Calculated properties

LaNi2Ga (R-3m)
functional: DFT (PBEsol)
Debye temperature from elastic wave velocities: 273.1 K

orthorhombic AlBaGaSe<sub>4</sub> (Ama2), under uniaxial strain of +1.5% in the [001] direction
functional: hybrid DFT (HSE06)
calculated minimum direct band gap: 3.502 eV

K2AuAs (Cmcm)
functional: DFT (PBEsol)
CBM effective mass: 0.27 m₀

hexagonal CV<sub>2</sub>Zr (P6<sub>3</sub>/mmc)
functional: DFT (r2SCAN)
DOS within ~0.2 eV of E<sub>F</sub>: 1.217 states/eV per atom

cubic CuIr<sub>2</sub>Sn (Fm-3m)
functional: DFT (PBEsol)
C<sub>44</sub>: 117.4 GPa
Poisson's ratio (Hill): 0.360
polycrystalline longitudinal sound velocity: 4.574 km/s
aggregate shear-wave velocity V<sub>S</sub>: 2.136 km/s
Debye temperature from elastic wave velocities: 292.3 K

cubic GaRhRuTa (F-43m)
functional: HISS
frequency of the lowest Γ-point optical mode (negative values denote imaginary frequencies): 139.2 cm-1

wolframite-type ScNbO4 (P2/c)
functional: DFT (PBEsol)
remark: without LO-TO splitting
highest-frequency Γ mode without LO–TO splitting: 807 cm-1

Nb4CoIr3 (I4/mmm)
functional: MACE-MPA-0 (machine-learned potential)
Hill-averaged shear modulus G<sub>H</sub>: 83.14 GPa
modulus of elasticity (Hill average): 222.7 GPa
maximum zone-centre phonon frequency ω<sub>max</sub> of the modelled cell: 234.1 cm-1
excess enthalpy over a mechanical mixture of P4/mmm NbIr and P4/mmm NbCo: 8.989 meV atom⁻¹
Poisson's ratio (Hill): 0.339
polycrystalline longitudinal sound velocity: 5.072 km/s

orthorhombic Co<sub>2</sub>GaY<sub>2</sub> (Immm)
functional: DFT (PBEsol)
volume per atom: 17.6 Å³ per atom

InAl2NP2 (Cm)
functional: DFT (PBEsol)
remark: without LO-TO splitting
highest-frequency Γ mode without LO–TO splitting: 631 cm-1

Li2AgSn (Fm-3m), on the lattice of Rh2AgSn
functional: rev-vdW-DF2
DOS within ~0.2 eV of E<sub>F</sub>: 0.277 states/eV per atom
⟨v<sub>F</sub>⟩: 11.01 10⁵ m/s

hexagonal CoSe<sub>2</sub>Ti<sub>6</sub> (P-62m)
functional: AM05
volume per atom: 15.0 Å³ per atom